Calculated properties

PdTe3Se2 (Cm) (no spin) was studied in r²SCAN+rVV10, where its ρ equals 6.98 g/cm3, its cohesive energy E_c equals 3.06 eV per atom and its total density of states (TDOS) at E_F equals 0.065 per eV per atom.
Within HSE, AsCuO4Pb (P-1, No. 2) is found to have a calculated minimum direct energy gap of 3.41 eV.
Within r²SCAN, Y2Rh3Ga (R-3m) is found to have a current spin polarization (I_maj − I_min)/(I_maj + I_min) of 0.0 %, a smallest principal plasma frequency of 3.34 eV, a maximum directional plasma frequency ω_p,max of 4.89 eV, a product of bulk resistivity and electron mean free path of 16.3 10⁻¹⁶ Ω m², a product of bulk resistivity and mean free path along the most favourable axis of 11.7 10⁻¹⁶ Ω m² and a resistivity–mean free path product along the least favorable axis of 20.2 10⁻¹⁶ Ω m².
HfTiC2 (R-3m) was studied in r²SCAN, where its E_f equals -1.0 eV per atom.
CaO4Pt2 (P42/mmc, No. 131) was studied in r²SCAN, from the optical spectrum, where its Drude plasma frequency equals 2.99 eV.
Within GGA-PBEsol, BaGeSiZn2 (I4mm, No. 107) is found to have an electrical resistivity at 300 K of 29 μΩ cm.
Co2Ge4ThTi (Immm, No. 71) was studied in r²SCAN, where its net magnetization equals 0.0 Bohr magnetons per atom.
Within HSE, SnNb2O6 (R3) is found to have a calculated minimum direct energy gap of 3.27 eV.
Br6HfRb2 (I4/m, No. 87) was studied in r²SCAN+rVV10, where its net magnetization equals 0.0 Bohr magnetons per atom.
HfPI (Pmmn) was studied in a calculation of effective masses (r²SCAN on HSE06+D3's structure, without spin-orbit coupling), where its smallest principal effective mass of holes equals 0.12 m₀, its effective hole mass m_h* along the direction of largest mass equals 0.47 m₀, its energy separation between the highest and second-highest valence bands at the VBM k-point equals 0.11 eV, its closest approach in energy of the next band to the lowest conduction band in the vicinity of the CBM equals 0.00 eV and its smallest energy separation to the next band among states near the valence band maximum equals 0.06 eV.
Lu6Os3Y (P4/mmm, No. 123) was studied in r²SCAN, where its net magnetization equals 0.0 Bohr magnetons per atom.
AsKMg (F-43m, No. 216) was studied in r²SCAN, where its E_f equals -0.4 eV per atom.
Within r²SCAN, neodymium orthotantalate (P21, No. 4) (remark: 4f moments left out) is found to have a net magnetization of 0.0 Bohr magnetons per atom.
Within HSE, Bi2MgTiO6 (R3) is found to have an E_f of -2.1 eV per atom.
niobium(IV) oxide (Pbcn, No. 60) (wavelength: 633, thickness: 200) was studied in PBEsol, for the best-conducting or the mean polarisation, where its lowest plasmon energy (best-conducting or mean polarization) equals 2.91 eV.
IrLi2Ni2Si (P-3m1, No. 164) was studied in GGA-PBE, where its ρ equals 8.69 g/cm3, its energy relative to competing phases equals 47 meV per atom, its cohesive energy E_c equals 4.48 eV per atom and its total density of states (TDOS) at E_F equals 0.22 per eV per atom.